Computed values

HoRu2P2 in I4/mmm; r2SCAN; enthalpy of formation: -1.13 eV atom⁻¹
PdScSn in P$\bar{6}$2c; r2SCAN; enthalpy of formation: -0.88 eV atom⁻¹
shandite-type Ni3Pb2Se2 in R-3m; r2SCAN+rVV10; enthalpy of formation: -0.28 eV atom⁻¹
BiO$_3$RbSr in P$\bar{3}$; r2SCAN; enthalpy of formation: -1.96 eV atom⁻¹
cubic Na6BiTeF in F-43m; r2SCAN; enthalpy of formation: -1.17 eV atom⁻¹
AlCu$_2$InTe$_4$ in I$\bar{4}$; HSE06; enthalpy of formation: -0.47 eV atom⁻¹
N$_4$STi$_5$ in R$\bar{3}$m; PBEsol; enthalpy of formation: -1.78 eV atom⁻¹
Ba2PbSbO6 in Fm-3m; r2SCAN; enthalpy of formation: -2.17 eV atom⁻¹
ClF$_5$H$_4$ in Cm; r2SCAN+D4; enthalpy of formation: -1.40 eV atom⁻¹
F$_3$HgZn in P$\bar{3}$1m; r2SCAN; enthalpy of formation: -2.06 eV atom⁻¹
Ni3Sn in P63/mmc; r2SCAN; enthalpy of formation: -0.13 eV atom⁻¹; vs experiment: formation enthalpy -99.6 kJ/mol (LT, 298 K, nominal composition Ni0.74Sn0.26, tin solution calorimetry)
P$_4$S$_4$Si in P$\bar{4}$; optB86b-vdW; enthalpy of formation: -0.18 eV atom⁻¹
LaPtB in P213; r2SCAN; enthalpy of formation: -0.82 eV atom⁻¹
MgN$_2$Ni$_6$Zn in Fm$\bar{3}$m; r2SCAN; enthalpy of formation: -0.18 eV atom⁻¹
F$_4$O$_{12}$Te$_7$ in P1; r2SCAN+rVV10; enthalpy of formation: -1.34 eV atom⁻¹
Cl$_6$Cs$_2$Re in Fm$\bar{3}$m; r2SCAN+rVV10; enthalpy of formation: -1.72 eV atom⁻¹